LiNaCl2 (space group R-3m, no. 166), (11-20) surface, 9.4-Å-thick slab; r²SCAN; surface energy: 0.36 J/m²
1T-PtSe2 (space group P-3m1, no. 164), sheet, thickness of 5 layers; PBE+D3(BJ); mean distance to the nearest neighbour: 2.523 Å; height between the outermost atoms: 22.06 Å; mean spacing of the layers: 4.865 Å
Ge4Si3C (space group P3m1, no. 156), (11-20) surface, 7.5-Å-thick slab; r²SCAN; electron affinity: 4.58 eV
Mg2STe (space group Cm, no. 8), (010) surface, 4.3-Å-thick slab; PW91; calculated band gap: 3.16 eV
Hf4SeS7 (space group P3m1, no. 156); PBE+D3(BJ); energy of formation: -1.65 eV per atom
Zn2Cd3Se4Te (space group Cm, no. 8); GGA-PBE; lattice constant a: 14.22 Å; lattice constant b: 4.312 Å; lattice constant c: 10.58 Å; density: 5.337 g/cm³; mean distance to the nearest neighbour: 2.582 Å; β of the conventional cell: 119.0 °
fcc NbH2, C_{H} defect, 1 out of 16; SevenNet-0 (machine-learned potential); substitution energy: 0.98 eV
Si2CO6 (space group C2); SevenNet-l3i5 (machine-learned potential); energy of formation: -2.12 eV per atom
In2GaSb2Bi (space group Imm2, no. 44); GGA-PBEsol; bulk modulus: 44 GPa
ZrTi2N3 (space group Immm), (010) surface, 8.7 Å film; GGA-PBEsol; surface energy: 1.51 J/m²
In4As3P (space group P-43m, no. 215); DFT-LDA; volume: 27.0 Å³ per atom
H2P2ZrO6, neutral H vacancy in a sheet, 33-atom cell, from the pure elements; GGA-PBE; defect formation energy: 1.76 eV
W3ZrHf2N6 (space group P3, no. 143); PET-MAD-S 1.6 (machine-learned potential); bulk modulus: 283 GPa
CuAl (space group R-3m, no. 166); r²SCAN; density of states within about 0.2 eV of the Fermi level: 0.298 states/eV per atom
AlAgLi2N2 (space group Pmn2_1, no. 31); PET-OMat-S (machine-learned potential); energy of formation: -0.45 eV per atom
Al2NiCo (space group P4/mmm, no. 123); PET-OMat-S (machine-learned potential); energy of formation: -0.62 eV per atom